Relaxed structures from a DFT study of these cases:
- an As vacancy with added O near the interface of Al2O3 on As-terminated GaAs(001)
- an As vacancy near the interface of Al2O3 on As-terminated GaAs(001)

They can include metastable forms and reference structures, such as a clean host or a free molecule. Learned potentials proposed many of the starting structures, and made any amorphous part.

A periodic cell (Al56As55Ga48H4O79, charge +1), relaxed in r2SCAN:
242
Lattice="11.3358 0 0 0 11.3358 0 -0.0883 -0.3394 31.3893" pbc="T T T"
As 9.624 3.484 0.054
As 3.632 3.537 0.279
As 1.119 6.547 0.265
As 7.547 7.328 0.308
As 0.871 0.416 0.376
H 0.054 5.492 0.518
As 10.324 10.039 0.559
As 4.855 10.168 0.747
As 6.564 0.604 0.919
Ga 8.583 5.305 1.389
Ga 11.17 2.535 1.614
Ga 5.385 2.696 1.748
Ga 2.707 5.295 1.684
Ga 0.039 8.096 1.8
Ga 5.906 8.2 1.873
Ga 2.756 11.043 1.88
Ga 8.578 10.964 2.073
As 7.076 4 2.993
As 4.24 6.766 3.037
As 1.318 3.877 3.145
As 9.845 6.706 3.112
As 1.443 9.509 3.243
As 4.126 1.191 3.277
As 9.94 1.187 3.287
As 7.148 9.564 3.447
Ga 11.276 5.326 4.54
Ga 5.653 5.356 4.475
Ga 8.417 2.605 4.555
Ga 2.876 8.102 4.598
Ga 0.008 11.001 4.613
Ga 5.609 11.068 4.644
Ga 2.717 2.576 4.664
Ga 8.558 8.074 4.699
As 7.054 1.155 6.005
As 4.229 3.986 5.98
As 9.857 3.961 6.012
As 1.4 6.718 5.981
As 7.03 6.716 6.023
As 4.217 9.596 6.019
As 9.943 9.583 6.04
As 1.376 1.09 6.059
Ga 11.271 2.518 7.414
Ga 5.626 2.561 7.399
Ga 8.457 5.345 7.443
Ga 2.813 5.356 7.426
Ga 0.03 8.165 7.409
Ga 5.651 8.192 7.41
Ga 2.811 11.015 7.447
Ga 8.485 11.035 7.392
As 4.237 1.129 8.829
As 9.879 1.106 8.848
As 1.378 3.928 8.827
As 4.222 6.797 8.837
As 9.903 6.782 8.815
As 7.069 9.62 8.818
As 7.04 3.938 8.853
As 1.401 9.585 8.852
Ga 2.802 2.526 10.242
Ga 8.465 2.533 10.248
Ga 11.29 5.349 10.222
Ga 5.64 5.385 10.232
Ga 8.501 8.208 10.218
Ga 11.302 11 10.234
Ga 5.666 11.056 10.226
Ga 2.823 8.201 10.268
As 1.387 1.078 11.631
As 4.222 3.988 11.645
As 1.379 6.751 11.646
As 7.091 6.788 11.646
As 4.242 9.657 11.646
As 7.087 1.113 11.683
As 9.842 3.987 11.667
As 9.87 9.61 11.684
Ga 11.249 2.491 12.96
Ga 5.672 2.59 13.016
Ga 11.291 8.153 13.037
Ga 5.708 8.256 12.987
Ga 2.784 5.362 13.084
Ga 8.436 5.394 13.145
Ga 2.827 11.052 13.085
Ga 8.506 11.058 13.136
As 4.259 1.231 14.42
As 1.361 3.815 14.379
As 4.272 6.907 14.421
As 1.38 9.548 14.422
As 9.951 1.149 14.508
As 7.004 9.63 14.541
As 7.054 3.929 14.591
As 9.932 6.75 14.6
Ga 5.245 5.113 15.697
Ga 8.802 8.572 15.784
Ga 5.648 -0.117 15.89
Ga 2.782 2.511 15.919
Ga 11.289 5.092 15.877
Ga 2.849 8.274 15.9
Ga 0.147 11.059 15.868
Ga 8.491 2.462 16.033
As 1.942 6.153 16.968
As 3.723 10.261 17.166
As 9.603 10.286 17.189
As 1.887 0.663 17.357
As 10.11 3.642 17.444
As 3.692 4.395 17.389
As 7.015 1.113 17.503
H 5.927 2.209 17.634
Al 8.918 5.495 18.29
O 7.348 6.154 18.349
H 1.502 6.394 18.389
Al 10.014 9.819 19.479
Al 4.209 10.279 19.568
O 9.759 6.052 19.717
O 10.94 8.3 19.925
O 5.309 0.329 20.091
Al 7.026 6.253 20.059
O 8.349 10.117 20.102
O 2.5 10.387 20.143
O 4.978 8.881 20.186
O 2.686 1.976 20.306
O 2.315 7.465 20.25
Al 7.219 0.123 20.371
Al 1.236 9.051 20.398
O 0.016 10.65 20.443
Al 1.43 0.574 20.476
O 8.188 1.66 20.546
O 5.43 3.213 20.483
O 5.256 6.125 20.514
Al 4.401 1.772 20.634
O 0.215 1.969 20.61
O 0.358 4.649 20.665
O 7.853 4.679 20.652
Al 4.113 7.509 20.674
O 2.843 4.654 20.82
Al 1.59 5.915 20.848
O 7.876 7.585 20.858
Al 7.174 3.111 20.951
Al 1.505 3.268 20.979
Al 9.869 4.775 20.997
Al 9.699 7.419 20.986
Al 4.562 4.644 21.225
Al 9.942 1.653 21.291
Al 7.849 9.16 21.797
O 9.626 3.262 22.052
O 9.627 8.935 22.107
O 7.205 10.885 22.139
O 9.872 6.072 22.226
O 1.083 9.045 22.166
O 1.713 0.604 22.329
O 4.359 1.619 22.397
O 3.821 7.609 22.434
Al 10.95 10.149 22.396
O 10.107 0.412 22.506
O 1.369 6.373 22.556
O 6.967 2.796 22.694
O 1.466 3.438 22.916
O 4.823 4.463 22.918
Al 2.143 7.929 23.012
O 4.029 10.149 23.021
Al 3.342 0.324 23.07
O 6.703 8.484 23.127
Al 4.962 8.762 23.202
Al 5.414 2.484 23.532
Al 8.547 3.024 23.464
Al 1.33 1.801 23.624
Al 1.327 5.061 23.747
Al 7.514 0.175 23.784
Al 9.569 5.916 23.938
O 11.221 10.342 24.193
O 8.621 1.516 24.285
O 5.986 0.84 24.405
O 8.509 4.494 24.375
O 8.757 7.375 24.443
O 2.719 1.105 24.537
Al 10.041 0.393 24.588
O -0.061 1.809 24.645
Al 4.612 5.008 24.633
O 2.779 5.567 24.64
O 8.672 10.384 24.586
O 11.119 5.355 24.695
O 2.097 8.505 24.681
Al 6.767 7.627 24.791
O 4.98 8.211 24.9
O 4.935 3.259 25.001
O 6.298 5.896 25.023
Al 9.124 8.857 25.354
Al 0.795 9.527 25.411
Al 3.562 8.913 25.769
Al 7.51 4.868 25.853
Al 5.579 0.287 26.046
O 4.196 10.537 26.008
Al 2.816 0.528 26.236
O 7.573 8.483 26.257
O 10.738 8.725 26.284
Al -0.03 1.982 26.431
Al 2.758 5.984 26.425
O 10.285 0.51 26.532
O 4.186 5.009 26.529
Al 10.832 5.116 26.529
O 1.795 10.419 26.466
O 8.992 5.618 26.612
O 1.703 1.908 26.84
Al 4.74 3.343 26.767
O 4.449 1.468 26.873
O 6.972 -0.011 26.956
O 10.595 3.462 27.005
O 6.575 3.802 26.976
O 1.158 5.578 26.993
O 3.196 7.652 26.966
Al 7.699 8.394 27.985
Al 11.118 8.672 28.104
Al 10.321 0.299 28.3
O 3.77 3.134 28.448
Al 8.833 5.663 28.392
O 7.413 6.729 28.492
Al 1.718 2.358 28.591
O 9.401 8.585 28.612
Al 6.941 0.115 28.671
O 11.198 1.758 28.743
O 10.554 5.527 28.653
O 1.052 7.614 28.675
O 0.168 10.319 28.705
Al 4.442 1.378 28.773
Al 6.829 3.556 28.751
Al 2.965 7.702 28.761
O 8.495 4.026 28.893
Al 1.052 5.732 28.917
O 5.141 -0.25 29.029
O 6.244 1.915 29
O 8.794 -0.004 29.138
O 2.653 0.88 29.079
Al 10.531 3.529 29.067
O 2.919 5.887 29.076
O 1.054 3.89 29.175
O 7.102 9.511 29.24
O 4.839 7.778 29.305
O 5.677 4.847 29.412
O 2.942 9.418 29.386
Al 1.743 10.73 29.548
Al 3.918 4.484 29.639
Al 6.108 6.562 29.745
Al 4.755 9.532 29.753
Al 8.798 9.698 29.963
H 6.854 0.432 30.855

A periodic cell (Al56As55Ga48H4O79, charge +1), relaxed in r2SCAN:
242
Lattice="11.3358 0 0 0 11.3358 0 -0.0883 -0.3394 31.3893" pbc="T T T"
As 9.621 3.474 0.054
As 3.624 3.527 0.281
As 1.112 6.535 0.27
As 7.541 7.321 0.316
As 0.867 0.413 0.381
H 0.047 5.482 0.524
As 10.324 10.035 0.565
As 4.851 10.166 0.741
As 6.561 0.6 0.918
Ga 8.576 5.296 1.394
Ga 11.16 2.534 1.626
Ga 2.7 5.286 1.689
Ga 5.377 2.689 1.752
Ga 0.033 8.084 1.807
Ga 5.894 8.194 1.875
Ga 2.751 11.036 1.883
Ga 8.57 10.959 2.078
As 7.065 3.994 2.995
As 4.228 6.761 3.04
As 9.833 6.7 3.116
As 1.308 3.872 3.152
As 1.433 9.504 3.246
As 4.117 1.184 3.28
As 9.929 1.183 3.292
As 7.136 9.559 3.448
Ga 11.262 5.32 4.547
Ga 5.64 5.351 4.479
Ga 8.401 2.599 4.561
Ga 2.862 8.095 4.603
Ga -0.005 10.994 4.619
Ga 5.596 11.061 4.649
Ga 2.704 2.566 4.67
Ga 8.543 8.067 4.704
As 7.037 1.15 6.01
As 4.213 3.98 5.983
As 9.837 3.957 6.016
As 1.382 6.713 5.986
As 7.013 6.711 6.027
As 4.201 9.59 6.023
As 9.926 9.577 6.043
As 1.36 1.084 6.066
Ga 11.249 2.513 7.417
Ga 5.606 2.555 7.405
Ga 2.793 5.349 7.43
Ga 0.01 8.159 7.416
Ga 5.632 8.186 7.415
Ga 8.466 11.029 7.397
Ga 8.434 5.339 7.452
Ga 2.793 11.007 7.454
As 4.215 1.124 8.834
As 1.353 3.923 8.829
As 4.199 6.791 8.839
As 9.879 6.779 8.821
As 7.047 9.615 8.821
As 9.856 1.103 8.851
As 7.014 3.933 8.862
As 1.379 9.579 8.859
Ga 2.773 2.518 10.245
Ga 11.263 5.343 10.228
Ga 5.607 5.378 10.242
Ga 8.475 8.205 10.226
Ga 11.278 10.998 10.238
Ga 5.645 11.051 10.232
Ga 8.44 2.526 10.257
Ga 2.8 8.19 10.274
As 1.359 1.075 11.639
As 7.06 6.783 11.647
As 4.216 9.653 11.648
As 7.06 1.107 11.693
As 4.177 3.982 11.65
As 9.815 3.982 11.673
As 1.352 6.743 11.651
As 9.843 9.615 11.684
Ga 11.223 2.488 12.972
Ga 5.634 2.588 13.013
Ga 11.259 8.15 13.03
Ga 5.679 8.252 12.989
Ga 2.727 5.337 13.105
Ga 8.401 5.39 13.149
Ga 2.801 11.045 13.09
Ga 8.486 11.058 13.153
As 4.225 1.228 14.428
As 1.292 3.81 14.429
As 4.232 6.894 14.41
As 1.351 9.542 14.424
As 9.926 1.157 14.528
As 6.985 9.614 14.546
As 7.015 3.912 14.584
As 9.91 6.75 14.576
Ga 5.199 5.096 15.673
Ga 8.79 8.539 15.783
Ga 5.638 -0.121 15.873
Ga 2.745 2.499 15.941
Ga 11.166 5.08 15.922
Ga 2.799 8.234 15.892
Ga 0.12 11.052 15.875
Ga 8.471 2.482 16.06
As 1.876 6.129 16.962
As 3.717 10.227 17.133
As 9.569 10.278 17.175
As 1.878 0.621 17.386
As 3.656 4.398 17.386
As 6.99 1.097 17.508
As 9.886 3.798 17.496
H 5.883 2.176 17.649
H 1.464 6.388 18.388
O 7.147 6.459 18.436
Al 8.48 5.386 18.725
Al 10.062 9.82 19.443
Al 4.293 10.199 19.496
O 9.73 6.119 19.729
Al 6.478 7.234 19.802
O 5.113 8.633 19.929
O 10.924 8.313 19.959
O 5.358 0.23 20.111
O 8.435 10.121 20.122
O 8.164 4.352 20.237
O 2.261 7.447 20.236
O 2.617 10.269 20.163
O 2.753 1.942 20.269
Al 7.292 0.085 20.383
Al 1.508 0.539 20.438
O 5.483 3.199 20.435
Al 1.224 9.04 20.4
O 0.105 10.63 20.403
O 5.142 6.195 20.515
O 8.261 1.579 20.569
Al 4.467 1.736 20.599
O 0.28 1.932 20.601
O 0.369 4.607 20.617
Al 3.977 7.51 20.705
Al 7.249 3.044 20.846
O 2.857 4.635 20.801
Al 1.569 5.875 20.811
Al 1.546 3.237 20.947
Al 9.896 4.747 20.93
O 7.772 7.732 20.885
Al 9.625 7.411 20.968
Al 4.599 4.64 21.17
Al 10.005 1.643 21.294
Al 7.901 9.194 21.948
O 9.714 3.244 22.076
O 9.788 6.035 22.203
O 9.652 8.896 22.176
O 1.098 9.029 22.174
O 7.245 10.885 22.167
O 1.792 0.584 22.297
O 4.418 1.658 22.365
O 3.79 7.702 22.44
Al 10.98 10.113 22.413
O 10.177 0.385 22.5
O 1.357 6.337 22.524
O 7.022 2.864 22.619
O 1.497 3.413 22.891
O 4.853 4.475 22.882
O 4.182 10.218 22.937
Al 3.423 0.353 23.048
Al 2.099 7.884 23.034
O 6.697 8.509 23.223
Al 4.952 8.78 23.3
Al 8.59 3.034 23.433
Al 5.459 2.573 23.474
Al 1.361 1.771 23.586
Al 1.325 5.027 23.722
Al 7.535 0.2 23.803
Al 9.556 5.907 23.923
O 11.254 10.331 24.207
O 8.664 1.521 24.254
O 6.027 0.911 24.39
O 8.507 4.482 24.38
O 2.753 1.098 24.515
O 8.767 7.365 24.474
Al 10.076 0.388 24.564
O -0.017 1.79 24.626
Al 4.613 5.022 24.616
O 2.775 5.576 24.605
O 8.691 10.383 24.582
O 11.119 5.34 24.67
O 2.078 8.462 24.686
Al 6.743 7.631 24.858
O 4.957 3.284 24.977
O 6.297 5.898 25.037
O 4.927 8.198 24.964
Al 9.127 8.853 25.368
Al 0.799 9.495 25.423
Al 3.495 8.976 25.836
Al 7.514 4.858 25.853
Al 5.621 0.34 26.023
O 4.264 10.568 25.952
Al 2.868 0.521 26.209
O 7.577 8.493 26.285
O 10.742 8.726 26.304
Al -0.003 1.971 26.408
Al 2.748 6.006 26.399
O 1.932 10.316 26.427
O 10.324 0.494 26.516
O 4.166 5.016 26.507
Al 10.837 5.102 26.506
O 9.001 5.601 26.617
O 1.721 1.851 26.838
Al 4.741 3.359 26.751
O 7.008 0.033 26.94
O 4.467 1.486 26.859
O 10.624 3.447 26.982
O 6.569 3.803 26.978
O 1.153 5.588 26.98
O 3.176 7.656 26.988
Al 7.714 8.381 28.013
Al 11.124 8.662 28.126
Al 10.34 0.296 28.289
O 3.774 3.132 28.44
Al 8.842 5.64 28.397
O 7.426 6.714 28.504
Al 1.732 2.341 28.587
O 9.412 8.583 28.633
Al 6.954 0.116 28.657
O 11.212 1.753 28.742
O 10.56 5.5 28.668
O 1.051 7.601 28.697
O 0.202 10.32 28.678
Al 4.453 1.375 28.765
Al 6.828 3.549 28.752
Al 2.969 7.689 28.781
O 8.498 4.002 28.884
Al 1.057 5.72 28.917
O 5.149 -0.262 28.994
O 6.248 1.907 29.005
O 8.812 -0.004 29.126
O 2.671 0.871 29.088
Al 10.547 3.519 29.076
O 2.921 5.878 29.092
O 1.071 3.878 29.162
O 7.113 9.518 29.242
O 4.85 7.772 29.305
O 5.677 4.837 29.414
O 2.95 9.411 29.391
Al 3.917 4.473 29.645
Al 1.758 10.726 29.568
Al 4.768 9.53 29.747
Al 6.111 6.55 29.754
Al 8.806 9.711 29.973
H 6.848 0.424 30.852

A periodic cell (Al56As55Ga48H4O79, charge -1), relaxed in r2SCAN:
242
Lattice="11.3358 0 0 0 11.3358 0 -0.0883 -0.3394 31.3893" pbc="T T T"
As 9.633 3.473 0.069
As 3.644 3.537 0.276
As 1.152 6.55 0.282
As 7.545 7.31 0.302
As 0.877 0.402 0.384
H 0.085 5.493 0.517
As 10.33 10.022 0.554
As 4.869 10.153 0.743
As 6.579 0.592 0.918
Ga 8.599 5.294 1.406
Ga 11.183 2.529 1.631
Ga 5.4 2.689 1.75
Ga 2.727 5.285 1.704
Ga 0.06 8.081 1.82
Ga 5.921 8.186 1.883
Ga 2.774 11.028 1.885
Ga 8.597 10.949 2.082
As 7.098 3.98 3.003
As 4.268 6.746 3.056
As 9.869 6.689 3.124
As 1.343 3.858 3.162
As 4.152 1.174 3.28
As 9.965 1.167 3.299
As 1.47 9.493 3.254
As 7.173 9.544 3.455
Ga 5.686 5.337 4.503
Ga 8.444 2.586 4.579
Ga 11.304 5.308 4.565
Ga 2.905 8.085 4.621
Ga 0.039 10.983 4.638
Ga 2.749 2.555 4.686
Ga 8.589 8.055 4.721
Ga 5.639 11.051 4.663
As 7.09 1.13 6.025
As 9.89 3.938 6.031
As 4.269 3.958 5.998
As 1.436 6.693 5.999
As 7.077 6.687 6.043
As 4.257 9.571 6.037
As 1.417 1.063 6.079
As 9.982 9.556 6.057
Ga 5.669 2.537 7.438
Ga 11.311 2.494 7.441
Ga 0.071 8.14 7.446
Ga 5.705 8.17 7.436
Ga 8.527 11.006 7.425
Ga 2.859 5.332 7.454
Ga 8.497 5.314 7.49
Ga 2.853 10.987 7.483
As 1.425 3.896 8.841
As 4.293 6.759 8.846
As 9.947 6.757 8.847
As 7.119 9.591 8.846
As 4.288 1.095 8.856
As 9.928 1.075 8.867
As 7.09 3.895 8.897
As 1.455 9.548 8.884
Ga 2.848 2.492 10.275
Ga 8.516 2.474 10.311
Ga 0.01 5.319 10.257
Ga 5.7 5.361 10.288
Ga 2.913 8.163 10.294
Ga 8.547 8.18 10.278
Ga 0.009 10.965 10.274
Ga 5.73 11.035 10.281
As 1.478 6.71 11.638
As 1.442 1.039 11.657
As 4.271 3.942 11.67
As 9.896 3.954 11.685
As 7.14 6.762 11.698
As 4.322 9.617 11.682
As 9.922 9.591 11.722
As 7.167 1.037 11.762
Ga 11.292 2.449 12.99
Ga 5.741 2.555 13.048
Ga 0.04 8.105 13.012
Ga 2.823 5.302 13.128
Ga 5.822 8.282 13.094
Ga 2.903 11.014 13.118
Ga 8.543 5.397 13.205
Ga 8.54 10.931 13.312
As 1.405 3.744 14.427
As 4.32 6.869 14.418
As 1.436 9.522 14.419
As 4.359 1.166 14.457
As 10.063 6.783 14.536
As 10.005 1.136 14.561
As 7.114 3.897 14.608
As 7.2 9.405 14.759
Ga 5.308 5.099 15.714
Ga 11.228 5.04 15.841
Ga 2.87 2.457 15.949
Ga 2.865 8.197 15.894
Ga 0.197 11.019 15.9
Ga 5.772 11.08 15.876
Ga 8.574 2.483 16.129
Ga 8.887 7.97 16.418
As 1.943 6.08 16.935
As 3.785 10.188 17.132
As 9.673 10.199 17.106
As 1.968 0.601 17.374
As 3.736 4.367 17.387
As 7.059 1.04 17.528
As 9.855 3.968 17.522
H 5.944 2.106 17.677
Al 8.585 6.075 18.135
H 1.528 6.336 18.366
O 6.902 6.453 18.42
Al 10.047 9.892 19.391
Al 4.258 10.201 19.502
O 9.574 6.252 19.617
Al 6.412 7.168 19.86
O 10.888 8.369 19.965
O 5.05 8.653 19.999
O 5.295 0.257 20.089
O 8.425 10.171 20.111
O 2.196 7.491 20.234
O 2.579 10.307 20.17
Al 7.268 0.151 20.275
O 2.683 1.988 20.273
Al 1.458 0.582 20.419
O 5.392 3.207 20.445
Al 1.18 9.086 20.398
O 0.067 10.673 20.426
O 8.01 4.49 20.489
O 8.21 1.649 20.557
Al 4.396 1.743 20.587
O 0.216 1.965 20.564
O 0.253 4.673 20.555
O 5.044 6.201 20.567
Al 3.905 7.529 20.719
O 2.753 4.675 20.778
Al 9.714 4.837 20.783
Al 1.464 5.923 20.771
Al 7.166 3.105 20.861
Al 1.439 3.293 20.893
Al 9.553 7.486 20.919
O 7.7 7.792 20.878
Al 4.5 4.637 21.159
Al 9.942 1.713 21.283
Al 7.847 9.272 21.889
O 9.708 3.281 22.099
O 9.768 6.111 22.117
O 7.183 10.947 22.116
O 9.587 8.953 22.171
O 1.047 9.072 22.177
O 1.718 0.609 22.29
O 4.35 1.645 22.36
Al 10.924 10.164 22.372
O 10.121 0.441 22.496
O 1.302 6.372 22.501
O 3.728 7.72 22.457
O 6.945 2.826 22.641
O 1.429 3.442 22.855
O 4.755 4.461 22.876
Al 3.337 0.367 23.038
Al 2.037 7.917 23.02
O 4.068 10.219 23.026
O 6.649 8.563 23.215
Al 4.902 8.798 23.289
Al 8.535 3.069 23.392
Al 5.388 2.562 23.468
Al 1.296 1.809 23.557
Al 1.269 5.05 23.668
Al 7.48 0.253 23.751
Al 9.504 5.936 23.819
O 11.187 10.363 24.187
O 8.606 1.567 24.257
O 8.46 4.526 24.346
O 5.967 0.904 24.393
O 8.722 7.374 24.45
Al 10.014 0.429 24.519
O 2.686 1.131 24.508
O -0.064 1.819 24.621
Al 4.55 5.025 24.595
O 11.059 5.359 24.61
O 2.706 5.577 24.593
O 8.628 10.428 24.559
O 2.014 8.468 24.686
Al 6.7 7.654 24.827
O 4.91 3.292 24.973
O 6.244 5.918 25.022
O 4.883 8.212 24.958
Al 9.082 8.887 25.312
Al 0.741 9.527 25.392
Al 7.481 4.89 25.822
Al 3.447 8.984 25.809
Al 5.58 0.335 26.02
O 4.209 10.574 25.988
Al 2.818 0.538 26.193
O 7.546 8.51 26.261
O 10.691 8.754 26.281
Al -0.046 1.988 26.392
Al 10.785 5.101 26.411
Al 2.682 6.019 26.373
O 1.865 10.344 26.408
O 10.275 0.525 26.521
O 4.1 5.025 26.495
O 8.979 5.605 26.621
Al 4.701 3.375 26.737
O 1.675 1.865 26.839
O 4.431 1.498 26.855
O 6.959 0.032 26.952
O 10.601 3.473 26.978
O 6.534 3.835 26.961
O 1.071 5.621 26.959
O 3.126 7.666 26.972
Al 7.693 8.397 27.985
Al 11.091 8.688 28.095
Al 10.304 0.321 28.287
O 3.745 3.146 28.433
Al 8.82 5.644 28.399
O 7.406 6.729 28.49
Al 1.688 2.35 28.581
O 9.385 8.599 28.619
Al 6.921 0.128 28.665
Al 6.792 3.567 28.729
O 1.008 7.621 28.685
O 0.169 10.34 28.672
Al 4.421 1.391 28.754
O 11.173 1.775 28.761
O 10.515 5.505 28.765
Al 2.931 7.699 28.762
O 8.46 4.008 28.89
Al 1.007 5.737 28.893
O 5.12 -0.242 29.021
O 6.217 1.926 28.996
O 8.78 0.003 29.132
O 2.637 0.886 29.082
Al 10.524 3.55 29.092
O 2.877 5.891 29.065
O 1.052 3.896 29.153
O 7.084 9.518 29.232
O 4.82 7.776 29.298
O 5.643 4.859 29.396
O 2.926 9.42 29.382
Al 3.882 4.492 29.626
Al 1.73 10.736 29.555
Al 6.094 6.564 29.739
Al 4.744 9.534 29.743
Al 8.78 9.71 29.966
H 6.873 0.412 30.851

A periodic cell (Al56As55Ga48H4O79, charge +1), relaxed in HSE06:
242
Lattice="11.3358 0 0 0 11.3358 0 -0.0883 -0.3394 31.3893" pbc="T T T"
As 9.619 3.475 0.031
As 3.611 3.519 0.272
As 1.091 6.513 0.253
As 7.554 7.346 0.307
As 0.859 0.412 0.376
H 0.028 5.464 0.531
As 10.334 10.048 0.561
As 4.854 10.173 0.743
As 6.554 0.596 0.915
Ga 8.582 5.305 1.373
Ga 11.164 2.547 1.611
Ga 5.376 2.696 1.74
Ga 2.701 5.292 1.674
Ga 0.034 8.084 1.785
Ga 5.897 8.195 1.868
Ga 2.748 11.04 1.876
Ga 8.571 10.962 2.07
As 7.068 4.001 2.977
As 4.227 6.764 3.029
As 1.311 3.878 3.141
As 9.834 6.704 3.101
As 1.431 9.504 3.232
As 4.118 1.189 3.268
As 9.933 1.19 3.278
As 7.135 9.564 3.44
Ga 8.401 2.605 4.548
Ga 11.261 5.325 4.538
Ga 5.641 5.353 4.468
Ga 2.862 8.099 4.595
Ga -0.005 10.997 4.606
Ga 5.595 11.067 4.64
Ga 2.704 2.569 4.663
Ga 8.545 8.07 4.695
As 7.038 1.156 6.001
As 4.214 3.985 5.975
As 9.837 3.962 6.008
As 1.382 6.718 5.978
As 7.013 6.714 6.017
As 4.201 9.595 6.016
As 9.926 9.583 6.034
As 1.359 1.085 6.057
Ga 11.249 2.517 7.411
Ga 5.607 2.559 7.4
Ga 8.434 5.343 7.447
Ga 2.793 5.353 7.425
Ga 0.012 8.165 7.411
Ga 5.633 8.189 7.409
Ga 2.793 11.011 7.449
Ga 8.466 11.034 7.391
As 4.215 1.129 8.831
As 9.857 1.108 8.849
As 1.354 3.926 8.825
As 4.2 6.795 8.836
As 9.881 6.784 8.817
As 7.048 9.619 8.818
As 7.014 3.937 8.86
As 1.38 9.584 8.858
Ga 2.774 2.522 10.245
Ga 11.264 5.347 10.226
Ga 5.606 5.382 10.243
Ga 8.479 8.211 10.224
Ga 11.28 11.004 10.24
Ga 5.645 11.055 10.23
Ga 8.441 2.531 10.257
Ga 2.801 8.195 10.274
As 1.361 1.081 11.645
As 7.065 6.786 11.646
As 7.062 1.109 11.693
As 4.178 3.986 11.656
As 9.816 3.989 11.676
As 1.355 6.747 11.651
As 9.844 9.622 11.688
As 4.215 9.66 11.651
Ga 11.223 2.495 12.979
Ga 5.637 2.589 13.016
Ga 11.262 8.154 13.031
Ga 5.686 8.259 12.985
Ga 2.727 5.342 13.111
Ga 2.802 11.052 13.1
Ga 8.403 5.394 13.155
Ga 8.486 11.066 13.159
As 4.228 1.232 14.44
As 1.293 3.817 14.441
As 4.238 6.902 14.404
As 1.351 9.546 14.432
As 9.929 1.162 14.54
As 7.022 3.908 14.589
As 9.915 6.757 14.581
As 6.988 9.62 14.551
Ga 5.199 5.096 15.66
Ga 8.808 8.56 15.781
Ga 5.642 -0.12 15.887
Ga 11.167 5.089 15.935
Ga 2.805 8.234 15.888
Ga 0.12 11.055 15.889
Ga 2.747 2.502 15.95
Ga 8.476 2.482 16.081
As 1.894 6.13 16.955
As 3.71 10.233 17.137
As 9.552 10.309 17.189
As 1.889 0.617 17.394
As 3.655 4.41 17.379
As 6.991 1.095 17.528
As 9.883 3.813 17.515
H 5.884 2.174 17.667
H 1.517 6.424 18.382
O 7.138 6.457 18.462
Al 8.473 5.388 18.748
Al 10.054 9.82 19.457
Al 4.282 10.192 19.502
O 9.723 6.12 19.751
Al 6.465 7.23 19.822
O 5.096 8.622 19.933
O 10.913 8.315 19.966
O 5.349 0.223 20.118
O 8.427 10.118 20.129
O 2.606 10.258 20.169
O 2.749 1.936 20.285
O 8.163 4.349 20.251
O 2.247 7.435 20.257
Al 7.29 0.086 20.385
Al 1.211 9.036 20.415
O 0.1 10.626 20.419
Al 1.505 0.534 20.456
O 5.482 3.192 20.45
O 5.129 6.191 20.534
O 8.261 1.577 20.58
Al 4.463 1.729 20.612
O 0.278 1.928 20.615
O 0.366 4.604 20.637
Al 3.964 7.506 20.718
O 2.852 4.625 20.821
Al 1.568 5.864 20.841
Al 7.251 3.04 20.858
Al 9.891 4.749 20.946
O 7.761 7.735 20.898
Al 1.54 3.229 20.969
Al 9.614 7.412 20.983
Al 4.594 4.631 21.185
Al 10.002 1.642 21.308
Al 7.894 9.198 21.953
O 9.707 3.242 22.083
O 9.783 6.035 22.219
O 9.643 8.897 22.179
O 1.085 9.022 22.185
O 7.244 10.886 22.171
O 1.792 0.584 22.31
O 4.418 1.653 22.376
O 3.786 7.707 22.45
Al 10.971 10.111 22.419
O 10.177 0.384 22.51
O 1.357 6.333 22.547
O 7.021 2.86 22.627
O 1.487 3.41 22.908
O 4.851 4.461 22.894
Al 2.097 7.885 23.041
O 4.168 10.216 22.952
Al 3.421 0.354 23.06
O 6.691 8.515 23.232
Al 4.948 8.785 23.312
Al 8.587 3.032 23.439
Al 5.458 2.574 23.479
Al 1.357 1.766 23.598
Al 1.32 5.023 23.742
Al 7.539 0.202 23.804
Al 9.552 5.902 23.94
O 11.246 10.326 24.212
O 8.667 1.52 24.257
O 6.032 0.907 24.393
O 8.498 4.48 24.384
O 2.751 1.1 24.522
O 8.766 7.366 24.481
Al 10.075 0.386 24.571
O -0.016 1.781 24.642
Al 4.612 5.014 24.625
O 2.776 5.565 24.615
O 8.691 10.386 24.586
O 11.114 5.333 24.685
O 2.075 8.461 24.691
Al 6.742 7.636 24.863
O 4.971 3.282 24.985
O 6.293 5.903 25.04
O 4.928 8.208 24.973
Al 9.128 8.855 25.368
Al 0.797 9.494 25.424
Al 3.489 8.982 25.838
Al 7.506 4.86 25.853
Al 5.618 0.342 26.024
O 4.261 10.573 25.956
Al 2.87 0.518 26.211
O 7.584 8.495 26.288
O 10.743 8.728 26.306
Al -0.001 1.96 26.424
Al 2.752 6.004 26.404
O 1.937 10.309 26.422
O 10.324 0.49 26.525
O 4.167 5.01 26.506
Al 10.836 5.097 26.526
O 8.996 5.589 26.614
O 1.724 1.841 26.843
Al 4.747 3.357 26.756
O 7.001 0.034 26.941
O 4.466 1.486 26.86
O 10.629 3.439 26.995
O 6.566 3.81 26.983
O 1.158 5.584 26.98
O 3.178 7.655 26.987
Al 7.724 8.381 28.013
Al 11.127 8.662 28.127
Al 10.343 0.29 28.294
O 3.784 3.132 28.437
Al 8.838 5.631 28.39
O 7.433 6.716 28.502
Al 1.738 2.336 28.587
O 10.562 5.496 28.64
O 9.418 8.584 28.635
Al 6.954 0.112 28.655
O 11.222 1.745 28.737
O 1.052 7.599 28.695
O 0.206 10.316 28.68
Al 4.46 1.376 28.762
Al 6.821 3.553 28.755
Al 2.968 7.689 28.777
O 8.487 4.008 28.892
Al 1.061 5.718 28.91
O 5.153 -0.261 29.001
O 6.247 1.909 29.004
O 8.813 -0.007 29.124
O 2.678 0.871 29.09
Al 10.562 3.514 29.063
O 2.923 5.881 29.089
O 1.077 3.874 29.153
O 7.12 9.519 29.235
O 4.848 7.776 29.308
O 5.676 4.845 29.423
O 2.949 9.41 29.393
Al 3.917 4.473 29.641
Al 1.761 10.728 29.567
Al 4.762 9.531 29.748
Al 6.115 6.559 29.751
Al 8.807 9.71 29.97
H 6.838 0.43 30.85
